DFT results

PBEsol predicts that a 2-atom Rh cluster on monolayer MoSe2 (lowest form found, unreacted with the surface) (remark: the same calculation in r2SCAN+rVV10 missed its lab check; rests on an intact structure that is metastable against reacting with the surface) has an energy per atom to break the cluster up completely into isolated adatoms on the surface of 0.30 eV, an energy cost of splitting off one atom as an isolated adatom of 0.60 eV, a formation energy per atom relative to the bulk metal of 2.84 eV and a mean adsorption energy per atom relative to free atoms (positive = exothermic) of 3.84 eV. RPBE//rev-vdW-DF2 gives atomic H adsorbed on Ni/Si-terminated NiSi(010) (axes b < a < c) (remark: the same calculation in rev-vdW-DF2 missed its lab check) an energy of formation from H₂(g) of -0.33 eV. r2SCAN molecular dynamics predicts that one impact of a neutral 5 eV Ar atom on (0001) surface of graphite (projectile launched 60° from the normal, aimed to miss one top-layer carbon atom by 1.38 Å and another by 1.31 Å, 0 K substrate, depths taken from the highest host atom, negative above it) (remark: the total energy wasn't well conserved; one trajectory, not a mean) has a projectile kinetic energy at 88.4 fs of 3.62 eV, a projectile kinetic energy at 119.6 fs of 3.78 eV, a projectile kinetic energy at 135.2 fs of 3.82 eV, a projectile kinetic energy at 150.7 fs of 3.84 eV and a projectile kinetic energy at 181.9 fs of 3.84 eV. r2SCAN gives As1 Ga1 (F-43m, no. 216) (strained along the (111) plane normal, no lateral cell relaxation) (remark: not checked against measurements; in r2SCAN an instability sets in before the peak) a σ_ideal (uniaxial strain, first true-stress peak) of 12.8 GPa, a critical engineering strain εc at peak tensile stress of 15 % and an ideal-strength-to-longitudinal-modulus ratio (σ_ideal/M) of 0.084. r2SCAN molecular dynamics predicts that one impact of a neutral 25 eV Ar atom on chlorinated monoclinic HfO2(-111), with 2.3 terminal Cl and 6.9 bridging Cl per nm² (incident along the normal, aimed at a point 0.1 Å from the highest Hf atom, on a line that passes 0.10 Å from Hf at the top and 1.27 Å from O 1.5 Å below the top, slab at 0 K) (remark: one trajectory, not a mean) has an E_kin of the remaining atoms at the final time step (234 fs) of 5.58 eV, a potential energy change at the end of the simulation (234 fs) of 8.62 eV and an energy transferred to the surrounding solid, modelled by damping, over the full 234 fs trajectory of 1.94 eV. r2SCAN molecular dynamics predicts that one impact of a neutral 15 eV Ar atom on F-passivated 2×1 Si(100) surface with each dimer atom capped by a single F (incident along the normal, on a line that passes 1.31 Å from Si 2.5 Å below the top and 0.63 Å from Si 3.9 Å below the top, slab at 0 K, depths below the host's highest atom, negative above it) (remark: one trajectory, not a mean) has a distance from the impinging particle to its closest neighbor after 265.6 fs of simulation time of 3.38 Å. r2SCAN+rVV10 predicts that t-phase (P42/nmc) ZrO₂ with an uncompensated O-vacancy concentration of 3.12% of O sites (coherent with the polar phase's (111) plane at 0% biaxial strain, in its own energetically preferred orientation, Zr₃₂O₆₂ simulation cell) has a Born effective charge Z* of Zr (average) of 5.35 e and a Born effective charge Z* of O (average) of -2.76 e. r2SCAN + T-matrix and Boltzmann transport gives the point defect Ir_Si in 3C-SiC (F-43m, no. 216) (q = +1, no scattering by free electrons or holes) (remark: this method missed its lab check on dopants that give free carriers; the defect's scattering is probably a little low; rough, as it's largely extrapolated to long waves) a κ_lat(300 K) at a defect concentration of 1×10²¹ cm⁻³ of 47.7 W/m-K. LAK on r2SCAN geometries predicts that an In atom (with a share of the trapped electrons; neighbours O at 2.09, 2.15, 2.26 and 2.35 Å; nearest metal In at 2.81 Å; 2.55 Å from the defect) at interstitial H (charge -1; as a hydroxyl; nearest metals Zn at 2.3 Å, Zn at 2.4 Å, In at 2.5 Å, In at 2.7 Å and In at 3.3 Å) in amorphous InGaZnO_x (In/Ga/Zn molar ratio 2/1/2) (remark: such values missed their lab check, which had only other elements; a learned potential made the glass; metals trap two of the electrons, and in HSE06 such forms are almost never as stable as charge +1; includes a lasting rearrangement of the glass; the sign means little, as η is near 1) has a QCC C_Q for In-115 of 223 MHz and a quadrupolar asymmetry parameter ηQ of 0.82. transition-state theory on ωB97M-V//PBE0-D3(BJ) gives the gas-phase reaction TeH(iBu) → TeH2 + Me2C=CH2 (remark: not checked against measurements; spin-contaminated) a log10 of the first-order rate coefficient at the high-pressure limit, in s⁻¹, at 200 °C of -8.2, a log10 of the first-order rate coefficient at the high-pressure limit, in s⁻¹, at 300 °C of -4.1 and a log10 of the first-order rate coefficient at the high-pressure limit, in s⁻¹, at 400 °C of -1.3. RPBE at r2SCAN's lattice predicts that the (C_O + Hᵢ) complex in monoclinic ZrO₂ (defect charge +1, O site with CN = 3, C1 point symmetry) has a H–C bond length at the defect of 1.094 Å. HSE06 predicts that interstitial O near the interface of amorphous Al2O3 on amorphous InGaZnO4 (3.9 Å into the amorphous InGaZnO4 from interface 1, bonded to 1 Ga + 2 O at charge +2, bonded to 1 Ga + 2 In at charge -2) (remark: one site in one model; a metastable level; the glass itself may hold the carrier; this method missed its lab check) has a (0/-1) charge transition level above the a-InGaZnO₄ VBM of 1.78 eV, a conduction band minimum of amorphous InGaZnO₄ minus the (0/-1) charge transition level of 0.84 eV, a (0/-1) charge transition level above the a-Al₂O₃ VBM of 1.35 eV, a conduction band minimum of amorphous Al₂O₃ minus the (0/-1) charge transition level of 4.08 eV, a (-1/-2) charge transition level above the a-InGaZnO₄ VBM of 1.72 eV and a conduction band minimum of amorphous InGaZnO₄ minus the (-1/-2) charge transition level of 0.90 eV. r2SCAN on HSE06 geometries predicts that the (F_O + V_Zn) complex in B4 ZnO (charge 0, spin 1/2, about C1 symmetry, nucleus: Zn with 4 O at 1.94 to 2.00 Å, 2.0 Å from the atom with the most spin, the higher in isotropic coupling's size of 2 such) (remark: the isotropic part lacks core polarization) has a ⁶⁷Zn Fermi contact parameter a of -19.3 MHz and a ⁶⁷Zn dipolar hyperfine coupling T (A∥ = a_iso + 2T) of -2.23 MHz. r2SCAN predicts that substitutional V on the Al sublattice at an anti-phase boundary on (110) in Al1 Ir1 (Pm-3m, no. 221) (fault vector 1/2[1-11], slid laterally off the ideal configuration) has a magnetic moment of V far from the fault of 1.77 μ_B. r2SCAN gives the point defect Coᵢ in tetragonal BaTiO₃ (remark: the perfect host is probably unstable at 0 K; this charge state isn't settled) a nearest-neighbour Co–O distance, charge state +4 of 1.77 Å, a nearest-neighbour Co–O distance, charge state +3 of 1.82 Å, a nearest-neighbour Co–O distance, charge state +2 of 1.85 Å and a nearest-neighbour Co–O distance, charge state +1 of 1.92 Å. rev-vdW-DF2 on r2SCAN+rVV10 geometries gives the reaction P-O + NH3 → P-NH2 + H-O of one molecule with one P-O bond in glassy phosphosilicate network of composition Si₃₂P₄O₇₄ with 0.125 P atoms per Si (at a representative 1.57 Å P–O bond, attacked P coordinated by 4 O, leaving O by 1 P and 1 Si, P–O–Si angle 134°) (remark: the same calculation in r2SCAN+rVV10 missed its lab check on reaction energies; the glass is a bond-switching model; other bonds change too) an energy of the product minus that of the free molecule plus the empty glass of 0.35 eV. RPBE//rev-vdW-DF2 predicts that the reaction W(CO)6* → W(CO)5* + CO* on Si-terminated tetragonal WSi2(112) (remark: the barrier may be far too high, as the path may not begin at the reactant's lowest pose) has an Ea,app (from the gas-phase reactant) of 1.33 eV. r2SCAN+rVV10 predicts that the 10-cation-layer free-standing (11-20) slab of hexagonal wurtzite AlN (P63mc) (H₂O coverage of 1 per 27 Å² on each side) (remark: not checked against measurements) has a surface stress along the 4.97 Å cell edge (tensile positive) of 0.31 N/m, a surface stress σs perpendicular to the 4.97 Å cell vector (negative if compressive) of -0.81 N/m and a magnitude of the surface shear stress along the 4.97 Å cell edge of 0.11 N/m. r2SCAN ΔSCF on r2SCAN+rVV10 geometries predicts that a C atom (bonded to 3 H and B; C-B 1.64 Å) of intact adsorbed BMe3 on Ru(0001)-(2×2) with 0.25 ML of O in hcp sites (coverage 0.99 × 10¹⁴ cm⁻²) (remark: its lab check passed, but had no case like this) has a binding energy of the C 1s photoemission line (zero at the Fermi level, calibrated using one measured line) of 282.67 eV. LC-ωPBE-D3(BJ)/SMD//B3LYP-D4 predicts that the Si–N bond-breaking reaction between OH⁻ and a cluster mimicking silicon nitride (Si(NH₂)₃-NHSi(NH₂)₃) under aqueous conditions (3 additional explicit water molecules, 1 M etchant, associative mechanism) (remark: this method missed its lab check) has a Gibbs energy of the fourth transition state relative to the separated reactants (Si-N breaks and 2 H transfers, 25 °C) of 64.1 kJ/mol and a relative Gibbs energy of the post-reaction complex (25 °C, separated reactants as zero) of -12.8 kJ mol⁻¹. r2SCAN+rVV10//rev-vdW-DF2 predicts that the reaction EtCpH* → (EtCp)* + H* on Co/Si-terminated CoSi2(110) (EtCpH: 1-ethylcyclopentadiene) (remark: not checked against measurements) has an energy change of the surface reaction, each species adsorbed on its own of 0.23 eV. transition-state theory on optB88-vdW//r2SCAN+rVV10 gives the reaction MoO2Cl2 → MoO2Cl* + Cl* at a full inhibitor layer of methoxytrimethylsilane (bound by SiMe3(OMe) → SiC4H11O* + ½ H2; 2.6 per nm²) on bare Mo(110) (1.54 nm² cell, gas at 10 Pa) (remark: not checked against measurements; an unconfirmed saddle; the product can fall back, so it assumes a further step that takes 1 s; with estimated vibrations) a log10 of the site-normalized net reaction rate in s⁻¹ at 250 °C, with competing channels neglected of 3.6, a log10 of the site-normalized net reaction rate in s⁻¹ at 400 °C, with competing channels neglected of 2.9 and a log10 of the site-normalized net reaction rate in s⁻¹ at 550 °C, with competing channels neglected of 2.3. rev-vdW-DF2 predicts that the reaction Al(N(CH3)2)Cl* → AlCl* + N(CH3)2* on Al/Rh-terminated RhAl(110) (remark: this method puts whole depositions too far uphill) has an energy change of the surface reaction, each species adsorbed on its own of 0.48 eV. r2SCAN predicts that an In atom (with a share of the trapped electrons; neighbours O at 2.05, 2.27, 2.29 and 2.58 Å; nearest metal Zn at 2.59 Å; 4.78 Å from the defect) at an O vacancy holding one H (charge -1; as H on metal; the missing O was bonded to 2 In and 2 Zn; nearest metals Zn at 1.9 Å, In at 1.9 Å, Zn at 2.3 Å, In at 2.6 Å and Zn at 3.7 Å) in amorphous In-Ga-Zn oxide (In:Ga:Zn = 2:1:3) (remark: a learned potential made the glass; it may ionize in a larger cell; metals trap two of the electrons, and in HSE06 such forms are almost never as stable as charge +1) has a defect-induced increase in the s-electron population of the atom's sphere of 0.19.